Calculated properties

Ni in Fm-3m, interstitial Br, ferromagnetic, most stable site, Br next to 6 Ni, host Ni displaced off the lattice sites by RPBE (remark: rough, from a coarse k-mesh) -> relaxation volume 28.2 Å³
bare (010)-oriented β-Ga2O3 surface, reacted MoO2Cl2 (split into ClMoO2 (on Ga and O) and Cl (on Ga)), coverage 0.73 per nm² by r²SCAN on r²SCAN+rVV10 geometries (remark: the surface is metastable, as it has a lower form; other products may be lower) -> change in the vacuum energy level from the adsorbate-free to the adsorbate-covered surface 0.32 eV
TaBr3Cl2 + HCl → TaBr2Cl3 + HBr (gas-phase protonolysis) by transition-state theory with Eckart tunneling on CCSD(T)//ωB97X-D3(BJ) (remark: the same calculation in ωB97M-V missed its lab check on rates; its basis overbinds saddles with such heavy atoms, so the barrier is probably too low) -> log10 k at 100 °C (high-pressure limit, k in cm³ molecule⁻¹ s⁻¹) -15.7, log10 k at 200 °C (high-pressure limit, k in cm³ molecule⁻¹ s⁻¹) -15.2, log10 k at 300 °C (high-pressure limit, k in cm³ molecule⁻¹ s⁻¹) -14.8, log10 k at 400 °C (high-pressure limit, k in cm³ molecule⁻¹ s⁻¹) -14.4
elementary step Al(CH3)I* → Al(CH3)* + I* on the Al/Cu-terminated θ-CuAl2(101) surface by optB88-vdW//rev-vdW-DF2 (remark: this method puts whole depositions too far uphill) -> reaction energy with each species adsorbed separately -0.04 eV
polar orthorhombic (Pca21) ZrO2 with Ge on 6.25% of the cation sites and Ce on 6.25% of the cation sites, stress-free, one quasi-random Zr28Ge2Ce2O64 cell, single domain, axis 1 the long one and 3 along the polarization as counted from fluorite by r²SCAN+rVV10 (remark: not checked against measurements) -> piezoelectric stress constant e33 -2.79 C m⁻², piezoelectric stress constant e31 -1.63 C m⁻², piezoelectric stress constant e32 -2.91 C m⁻², piezoelectric stress constant e15 -0.46 C m⁻², piezoelectric stress constant e24 1.41 C m⁻²
fluorinated monoclinic HfO2(-111) surface (18.3 F/nm²), Si atom (bonded to 2 H and 2 N) of intact adsorbed SiH2(NHtBu)2, coverage 0.76 per nm² by PBEsol ΔSCF on r²SCAN+rVV10 geometries (remark: its lab check passed, but had no case like this; the surface is metastable, as it has a lower form; a bond of the surface opens) -> Si 2p3/2 binding energy (referenced to the vacuum level of the adsorbate-free surface, calibrated to one measured line) 106.75 eV
amorphous In-Ga mixed oxide with a molar In-to-Ga ratio of 2:1, Ga atom (bonded to 5 O; 3.71 Å from the defect) at an O vacancy holding one H (charge +1; as H on metal; the missing O was bonded to 2 In and 2 Ga; nearest metals Ga at 2.0 Å, In at 2.0 Å, In at 2.2 Å, Ga at 2.5 Å and Ga at 3.7 Å) by HSE06 on r²SCAN geometries (remark: such values missed their lab check; a learned potential made the glass) -> ⁷¹Ga C_Q 12.0 MHz
gaseous SnF3(NH2), name: amidotrifluorotin by binary-encounter-Bethe (BEB) theory on G0W0 levels//ωB97X-D3(BJ) (remark: not checked against measurements) -> kiz (Maxwellian, Te = 2 eV) 5.1e-17 m³/s, kiz (Maxwellian, Te = 3 eV) 6.6e-16 m³/s, kiz (Maxwellian, Te = 5 eV) 6.3e-15 m³/s, kiz (Maxwellian, Te = 10 eV) 4.4e-14 m³/s
3.0×10²¹ cm⁻³ Cd-doped SiC (polytype 4H, P63mc, Si-site dopant fraction 6.25%), periodic array of neutral dopants, site beside 4 C (hexagonal), at the undoped r2SCAN lattice, site symmetry 3m, no spin-orbit coupling by DFT (r2SCAN) (remark: not checked against measurements; another form is close in energy, and other methods may prefer it; the valence band edge is ill-defined) -> theoretical mean energy of the second-lowest minority-spin in-gap impurity band relative to the VBM 0.81 eV, theoretical lower edge of the second-lowest minority-spin impurity band in the band gap relative to the VBM 0.26 eV, theoretical maximum energy of the second-lowest minority-spin in-gap impurity band above the VBM 1.14 eV, filling of the second-lowest minority-spin impurity band in the gap 5 %, cadmium fraction of the 2nd-lowest minority-spin impurity band in the gap 21 %, proportion of the second-lowest in-gap impurity band localised on the neighbours of Cd (minority spin) 57 %
[TaO(C5H7O2)2(OH)] species in an aqueous medium, distorted octahedral, singlet, ligand bound by 4 carbonyl O; ligand, in any protonation state: acetylacetonate by B3LYP-D4/C-PCM with no outer waters -> shortest bond length from Ta to the ligand's carbonyl O 2.034 Å, longest bond length from Ta to the ligand's carbonyl O 2.248 Å, Ta–oxo bond length 1.775 Å, Ta–OH distance 1.951 Å
wurtzite AlN in P63mc, Ge on Al's site next to Hf on Al's site, charge 0, atom: Ge with 3 N at 1.97 to 1.98 Å, part of the defect by r²SCAN ΔSCF (remark: such values missed their lab check) -> ΔEB(Ge 2p) relative to Ge_Al (q = +1) -1.80 eV, initial-state term of ΔEB(Ge 2p) (reference: Ge on the Al site, defect charge +1) -1.53 eV, final-state screening term in ΔEB(Ge 2p) relative to Ge_Al(q = +1) -0.27 eV
monoclinic (P21/c) Hf0.5Zr0.5O2, clamped to the polar phase's (101) plane at -2% biaxial strain, in its own lowest orientation, one quasi-random Hf16Zr16O64 cell by r²SCAN+rVV10 (remark: not checked against measurements; the monoclinic phase is strongly distorted) -> energy difference from the polar Pca2_1 film, E − E_film(Pca2_1) 29.3 meV per formula unit